First-principles data

According to PET-OMat-S (machine-learned potential), a two-dimensional crystal of tetragonal Se2 Ta5 (I4/mmm) (1-layer) (remark: doubtful: it includes the strain energy of another functional's geometry) has a formation energy of -0.37 eV/atom.
At the r²SCAN level, cubic As1 Cu1 Zn1(110) surface (F4̄3m) (film thickness 8.1 Å) shows a mean distance to the nearest neighbour of 2.439 Å, a distance between the film's outermost nuclei of 6.090 Å and a shortest distance between two atoms of 2.376 Å.